MnHfF6 (space group R-3), (10-10) surface, 8.3 Å film
functional: DFT-PBEsol
max. atomic spin moment ms: 4.346 Bohr magnetons

RbMnO2 (space group P-1, #2)
functional: DFT-PBEsol
remark: not the ground state
max. atomic spin moment ms: 3.202 Bohr magnetons

wurtzite-stannite Cu2ZnSiS4, tungsten atom occupying a silicon lattice site, 1 in 4
functional: DFT-r2SCAN
remark: doubtful: two programs disagree under PBEsol
max. atomic spin moment ms: 1.084 Bohr magnetons

(110)-oriented Rb2RhCo2S4 surface (space group Fmmm, #69), 4.9 Å film
functional: DFT (LDA)
max. atomic spin moment ms: 2.052 Bohr magnetons

CoCrO4 (space group Cmcm), (110) surface, 4.5 Å film
functional: HSE12s
max. atomic spin moment ms: 2.744 Bohr magnetons

NaGdS2 (space group R-3m, #166)
functional: DFT-PBEsol
max. atomic spin moment ms: 6.775 Bohr magnetons

K2NaCuF6 (space group Fm-3m, #225)
functional: GAM
max. atomic spin moment ms: 1.006 Bohr magnetons

HCrO2 (space group Cc, #9)
functional: DFT (LDA)
max. atomic spin moment ms: 2.657 Bohr magnetons

Sr2CoOsO6 (space group I4/m), (100) surface, 5.5 Å film
functional: r2SCAN+rVV10
max. atomic spin moment ms: 2.659 Bohr magnetons

NiV2F12 (space group P-1)
functional: DFT-r2SCAN
max. atomic spin moment ms: 1.754 Bohr magnetons

La3MnGaS7 (space group P6_3, #173)
functional: DFT-PBEsol
remark: not the ground state
max. atomic spin moment ms: 4.177 Bohr magnetons

BaCrS2 (space group P4/nmm)
functional: r2SCAN+rVV10
max. atomic spin moment ms: 3.356 Bohr magnetons

Lu6RuO12 (space group R-3)
functional: DFT-HSE06
max. atomic spin moment ms: 1.591 Bohr magnetons

(001)-oriented TlFeBr4 surface (space group Pnna, #52), 10.1 Å film
functional: DFT-r2SCAN
remark: not the ground state
max. atomic spin moment ms: 3.856 Bohr magnetons

Tl4Cr2F2I5Cl (space group C2/m, #12)
functional: DFT-HSE06
max. atomic spin moment ms: 3.348 Bohr magnetons

PuOI (space group P4/nmm, #129)
functional: DFT (LDA)
max. atomic spin moment ms: 4.647 Bohr magnetons

(100)-oriented BaY2NiO5 surface (space group Immm, #71), 3.7 Å film
functional: DFT-PBEsol
remark: not the ground state
max. atomic spin moment ms: 1.457 Bohr magnetons

(110)-oriented Y2V2O7 surface (space group C2/m, #12), 5.3 Å film
functional: DFT-PBEsol
max. atomic spin moment ms: 0.733 Bohr magnetons

MgSnCoF6 (space group P312, #149)
functional: WC
max. atomic spin moment ms: 2.599 Bohr magnetons

FeSeO (space group P21/c), (010) surface, 5.2 Å film
functional: DFT-r2SCAN
max. atomic spin moment ms: 3.261 Bohr magnetons

Te6Se17IO6 (space group P1, #1)
functional: DFT (LDA)
remark: doubtful
max. atomic spin moment ms: 0.054 Bohr magnetons

Sc2Ag6As4O15N (space group Cm, #8)
functional: optPBE-vdW
max. atomic spin moment ms: 0.522 Bohr magnetons

BaRhSbO6 (space group P312)
functional: Hartree-Fock
max. atomic spin moment ms: 1.530 Bohr magnetons

LaFeAl2O6 (space group R3)
functional: DFT (LDA)
remark: not the ground state
max. atomic spin moment ms: 4.099 Bohr magnetons

BaTiNiAs2 (space group I-4m2), (100) surface, 10.0 Å film
functional: DFT-HSE06
max. atomic spin moment ms: 0.741 Bohr magnetons

SrCrMn2F8 (space group Cmmm, #65)
functional: MS0
remark: not the ground state
max. atomic spin moment ms: 4.637 Bohr magnetons

MnS (space group I-4m2, #119)
functional: DFT (LDA)
max. atomic spin moment ms: 4.235 Bohr magnetons
lab value: MnS (α, Fm-3m): ordered moment = 5 μB (for Mn, 4.2 K)

Sr2RuRhO6 (space group R-3, #148)
functional: r2SCAN+D3(BJ)-ATM
max. atomic spin moment ms: 1.610 Bohr magnetons

(001)-oriented InMnI3 surface (space group C2/m, #12), 10.6 Å film
functional: BEEF-vdW
remark: not the ground state
max. atomic spin moment ms: 4.281 Bohr magnetons

RbMnI3 (space group P-1)
functional: r2SCAN+rVV10
max. atomic spin moment ms: 4.482 Bohr magnetons

Rb3KH4 (space group Pm-3m, #221), neutral potassium-site vacancy, 32-atom cell
functional: r2SCAN+D3(BJ)-ATM
max. atomic spin moment ms: 0.084 Bohr magnetons

CaRuO4 (space group I4_1/amd, #141)
functional: optB88-vdW
max. atomic spin moment ms: 0.964 Bohr magnetons